Formula, Space group, Method, Remark, Formation energy per atom [eV per atom], lab value
Hf2NP, "R-3m, rhombohedral", DFT-PBE, -, -1.34, -
ZrMoN2, "P-6m2, hexagonal", DFT-r2SCAN, -, -1.00, -
Zr3Hf2O10, "C2/m, monoclinic", MACE-MPA-0 (machine-learned potential), -, -3.53, -
In3Ga2N2As3, "R3m, rhombohedral", r²SCAN+D3(BJ), doubtful: it includes the strain energy of another functional's geometry, -0.05, -
Cd2SnGeAs4, "P1, triclinic", DFT-PBEsol, -, -0.01, -
TlGaSeTe, P3m1, PBE+D3(BJ), -, -0.21, -
VZrS2Te2, "P-6m2, hexagonal", optB88-vdW, -, -0.80, -
NaW2O6, "Fm-3m, cubic", WC, doubtful: it includes the strain energy of another functional's geometry, -2.24, -
MoAg, "P4/nmm, tetragonal", DFT-PBEsol, -, 0.42, -
HfSi4C5, "P3m1, trigonal", DFT-PBEsol, -, -0.14, -
AsSbSe2Te, "P2/m, monoclinic", rev-vdW-DF2, -, -0.11, -
ZrGe2SiO8, "Immm, orthorhombic", DFT-r2SCAN, -, -2.41, -
MgTlGe, "P63mc, hexagonal", PET-MAD-S 1.6 (machine-learned potential), -, 0.12, -
alpha-silicon nitride, -, PBE+D4, doubtful: it includes the strain energy of another functional's geometry, -1.22, formation enthalpy -1.26 eV/atom (α)
WZr2SnS8, "C2/m, monoclinic", DFT-PBEsol, doubtful: it includes the strain energy of another functional's geometry, -0.99, -
BaSrNb2O6, "P4/mmm, tetragonal", DFT (LDA), doubtful: it includes the strain energy of another functional's geometry, -3.33, -
LaYO3 (lanthanum yttrium oxide), "P3m1, trigonal", MACE-MPA-0 (machine-learned potential), -, -3.60, -
TiWN, P3m1, WC, doubtful: it includes the strain energy of another functional's geometry, -0.88, -
ScRuGa2, "Fm-3m, cubic", DFT-PBE, -, -0.50, -
ZrCrSi2, "Immm, orthorhombic", DFT-PBE, -, -0.62, -
M-yttrium niobate, -, DFT-PBEsol, doubtful: it includes the strain energy of another functional's geometry, -3.27, -
SbNbTe4, "Cmmm, orthorhombic", DFT-PBE, -, -0.06, -
ReNBr, "P-6m2, hexagonal", MACE-MPA-0 (machine-learned potential), doubtful: it includes the strain energy of another functional's geometry, 0.76, -
Ni3PtSeTe3, "P3m1, trigonal", DFT-PBEsol, doubtful, -0.22, -